{"formula": "Li7Mg", "sg": "Im-3m, cubic", "xc": "PBE", "remark": "doubtful", "energy of mixing from Li and Mg in the Im-3m structure [meV/atom]": -23.62}